According to LAK, MgO in R-3m (remark: doubtful: it includes the strain energy of another functional's geometry) has an energy relative to the rocksalt structure of 69.68 meV/atom.

According to OFR2, CaO (quicklime) in Cmcm has an energy relative to the rocksalt structure of 96.04 meV/atom.